DFT results

titanium dioxide (TiO2) (C2/c) was studied in HSE06, where its computed band gap equals 5.2 eV. In experiments on TiO2 (phase not stated), the band gap is 3.2 eV (pure).